DFT results

With r2SCAN+rVV10, we obtain for Mg3InGaTe4 in I-4m2 a net magnetization of 0.0 μ_B/atom.